Calculated properties

The B_Ge-Li_i associate in Ge (at the measured lattice, charge 0, atom: Ge with 1 B at 2.19 Å, 3 Ge at 2.47 to 2.54 Å and 1 Li at 2.64 Å, 2.2 Å from the defect) was studied in PBEsol ΔSCF on r2SCAN geometries (remark: such values missed their lab check; one k-point can split like atoms by about 0.3 eV), where its Ge 2p core-electron binding energy shift (ΔCEBE) relative to the pristine lattice equals 0.04 eV.
Hg on Ge's site in rutile GeO2 (P42/mnm) (charge -2, atom: Ge with 6 O at 1.80 to 1.94 Å, 2.9 Å from the defect) was studied in HSE06 ΔSCF on r2SCAN geometries (remark: such values missed their lab check), where its Ge 2p core-electron binding energy shift (ΔCEBE) relative to the pristine lattice equals -0.98 eV.
Within HSE06 ΔSCF, a Ge atom (bonded to 2 Ge at 2.46 Å and 1 Si at 2.46 Å; 2.0 Å from the defect's centre; 6.5 Å into the Si0.5Ge0.5 from the interface) at a Ge vacancy (charge -1; spin moment 1 μB; 7.8 Å into the Si0.5Ge0.5 from the interface) in a stack of pseudomorphic Si0.5Ge0.5 layer on the Si(001) substrate (remark: atoms' shifts narrowly missed their lab check; one small model of the interface; the mean of any spin-split line) is found to have a change in the same atom's Ge 2p binding energy on introducing the defect of -0.76 eV.
Within PBEsol ΔSCF on HSE06 geometries, a Ge atom (bonded to 3 Si at 2.42 to 2.71 Å and 1 Ge at 2.44 Å; 3.5 Å from the defect's centre; 6.5 Å into the Si0.75Ge0.25 from the other interface) at a Si vacancy (charge -2; 8.9 Å into the Si0.75Ge0.25 from the interface) in a stack of SiO2/Si0.75Ge0.25(001) stack with the Si0.75Ge0.25 coherently strained to silicon (remark: atoms' shifts narrowly missed their lab check; one small model of the interface; the alloy is an ordered stand-in) is found to have a Ge 2p CLS vs. the mean BE in the defect-free Si0.75Ge0.25 interior of -0.83 eV, a Ge 2p binding energy shift due to initial-state effects, relative to the line averaged over the Si0.75Ge0.25 interior before the defect is introduced of -0.75 eV and a Ge 2p core-level shift due to final-state screening, measured from the interior average of the Si0.75Ge0.25 with the defect absent of -0.08 eV.